First-principles data

Compound	Symmetry	Case	Theory	Result
WNi9Pt2	C2/m	(31-3) slab, slab: large	r2SCAN	r2SCAN E_ad(H2O) -0.82 eV; r2SCAN E_ad(NH3) -1.28 eV; r²SCAN relative adsorption energy ΔΔE_ads(H2O − NH3) 0.46 eV
Pt4Cu	P-3m1	(0001) slab, slab: large	r2SCAN	r2SCAN E_ad(H2O) -0.35 eV
Rh2Ir2Cu	R-3m	(0001) slab	r2SCAN	r2SCAN E_ad(H2O) -0.45 eV
Rh16Ge15B	Pm	(021) slab, slab: large	r2SCAN	r2SCAN E_ad(H2O) -0.36 eV; r2SCAN E_ad(NH3) -0.71 eV; r²SCAN relative adsorption energy ΔΔE_ads(H2O − NH3) 0.35 eV
YCu3O6	C2/m	(001) slab	r2SCAN	r2SCAN E_ad(H2O) -0.78 eV
PdRuSbTe3	P21	(001) surface, slab: large	r2SCAN	r2SCAN E_ad(H2O) -0.62 eV
AlTiTe3Cl	P-3m1	(0001) slab	r2SCAN	r2SCAN E_ad(H2O) -0.46 eV
Mn2Co8Ir10B	P-6m2	(0001) surface	r2SCAN	r2SCAN E_ad(H2O) -0.57 eV; r2SCAN E_ad(NH3) -1.52 eV; r²SCAN relative adsorption energy ΔΔE_ads(H2O − NH3) 0.95 eV
MoC	Immm	(001) slab, slab: large	r2SCAN	r2SCAN E_ad(H2O) -0.23 eV
W7ReSi4	C2	-	r2SCAN	r2SCAN E_ad(H2O) -1.08 eV; r2SCAN E_ad(NH3) -1.59 eV; r²SCAN relative adsorption energy ΔΔE_ads(H2O − NH3) 0.51 eV
YPaO4	R-3m	(10-14) slab	r2SCAN	r2SCAN E_ad(H2O) -0.78 eV
Co4OsPt3	P-6m2	(0001) slab, slab: large	r2SCAN	r2SCAN E_ad(H2O) -0.80 eV; r2SCAN E_ad(NH3) -1.11 eV; r²SCAN relative adsorption energy ΔΔE_ads(H2O − NH3) 0.30 eV
CoNi2	P-3m1	(01-11) slab, slab: large	r2SCAN	r2SCAN E_ad(H2O) -0.43 eV; r2SCAN E_ad(NH3) -0.82 eV; r²SCAN relative adsorption energy ΔΔE_ads(H2O − NH3) 0.39 eV
Nb2ReNi9	C2/m	slab: large	r2SCAN	r2SCAN E_ad(H2O) -1.02 eV; r2SCAN E_ad(NH3) -1.35 eV; r²SCAN relative adsorption energy ΔΔE_ads(H2O − NH3) 0.33 eV
Pt5Ag2In	P4/mmm	(112) slab, slab: large	r2SCAN	r2SCAN E_ad(H2O) -0.44 eV; r2SCAN E_ad(NH3) -0.85 eV; r²SCAN relative adsorption energy ΔΔE_ads(H2O − NH3) 0.41 eV
KCr20S32	C2/m	(001) slab	r2SCAN	r2SCAN E_ad(H2O) -0.64 eV
Ni12Pd4B	Im-3m	(111) slab, slab: large	r2SCAN	r2SCAN E_ad(H2O) -0.59 eV; r2SCAN E_ad(NH3) -1.24 eV; r²SCAN relative adsorption energy ΔΔE_ads(H2O − NH3) 0.65 eV